DFT results

formula; space group; case; method; D(E) averaged from about 0.2 eV below to about 0.2 eV above EF [states/eV per atom]
Zr5NbC6; C2/m; (010) surface, 4.9 Å film; optPBE-vdW; 0.486
Sc2HfB6; P6/mmm; (10-10) slab, slab thickness = 9.4 Å; HSE12; 0.192